Computed values

- Zr2N2O (space group I4/mmm), neutral N interstitial, 25-atom cell: r²SCAN displacement d_max of the most displaced host atom 0.442 Å
- SnSi₅C₆ (space group P4̄m2), neutral H interstitial defect, 48-atom cell: r²SCAN displacement d_max of the most displaced host atom 0.328 Å
- Na6OTe2 (space group P-3m1), neutral Na interstitial, 27-atom cell: r²SCAN displacement d_max of the most displaced host atom 0.344 Å
- YRuSi (space group P4/nmm), neutral Ru interstitial, 24-atom cell: r²SCAN displacement d_max of the most displaced host atom 0.212 Å
- V₁₆SiC₄ (space group C2/m), neutral vanadium-site vacancy (site 3 of 6), 42-atom cell: r²SCAN displacement d_max of the most displaced host atom 0.149 Å
- Nb₄Ta₂C₃N₃ (space group P3̄m1), neutral C self-interstitial, 48-atom cell: r²SCAN displacement d_max of the most displaced host atom 1.105 Å
- IrRb₂CsO₄ (space group I4̄m2), neutral O self-interstitial, 32-atom cell: r²SCAN displacement d_max of the most displaced host atom 1.771 Å
- Sn₂MgO₃ (space group Pmmn), neutral Mg self-interstitial, 24-atom cell: r²SCAN+D3(BJ) displacement d_max of the most displaced host atom 2.533 Å
- Pd5Sn7 (space group I4mm), neutral O interstitial, 36-atom cell: r²SCAN displacement d_max of the most displaced host atom 0.315 Å
- ordered Mg₀.₃₇₅Zn₀.₆₂₅S₀.₆₂₅Te₀.₃₇₅ (space group P3m1), neutral O interstitial defect, 48-atom cell: r²SCAN displacement d_max of the most displaced host atom 0.542 Å
- ordered Sr₀.₇₅Ca₀.₂₅F₂ (space group I4/mmm), neutral F self-interstitial, 48-atom cell: r²SCAN displacement d_max of the most displaced host atom 0.083 Å
- InZr₂Mg (space group I4/mmm), neutral H interstitial defect, 32-atom cell: r²SCAN displacement d_max of the most displaced host atom 0.114 Å
- Ba5Ag3 (space group Fmmm), neutral He interstitial, 32-atom cell: r²SCAN displacement d_max of the most displaced host atom 0.105 Å
- Hf3Co2Ni2Si5 (space group Pmm2), neutral H interstitial, 24-atom cell: r²SCAN displacement d_max of the most displaced host atom 0.072 Å
- ordered PdIn₀.₇₅Al₀.₂₅ (space group R3), neutral N interstitial defect, 32-atom cell: r²SCAN displacement d_max of the most displaced host atom 0.399 Å
- V₂NiO₆ (space group C2/c), neutral O self-interstitial, 36-atom cell: HSE06 displacement d_max of the most displaced host atom 0.434 Å
- WTaSe₃Te (space group Imm2), neutral Cu interstitial defect, 24-atom cell: r²SCAN+rVV10 displacement d_max of the most displaced host atom 0.178 Å
- ordered Cd₀.₅Zn₀.₅Te (space group P3m1), neutral Zn self-interstitial, 36-atom cell: HSE06 displacement d_max of the most displaced host atom 0.086 Å
- ordered CdS₀.₂Se₀.₈ (space group I4̄), neutral Se self-interstitial, 30-atom cell: r²SCAN displacement d_max of the most displaced host atom 1.226 Å
- AgAu₂Nb (space group Cm), neutral Au self-interstitial, 36-atom cell: r²SCAN displacement d_max of the most displaced host atom 2.057 Å
- gamma-Li₃PS₄, neutral P antisite on the S site (site 1 of 3), 32-atom cell: r²SCAN displacement d_max of the most displaced host atom 0.209 Å
- InNaK₂P₂ (space group C2/c), neutral H interstitial defect, 24-atom cell: PBEsol displacement d_max of the most displaced host atom 0.159 Å
- Si₇CGe₆ (space group R3), neutral F interstitial defect, 28-atom cell: r²SCAN displacement d_max of the most displaced host atom 0.752 Å
- Ba2LaNbO6 (space group P21/c), neutral O vacancy (site 3 of 3), 40-atom cell: r²SCAN displacement d_max of the most displaced host atom 0.238 Å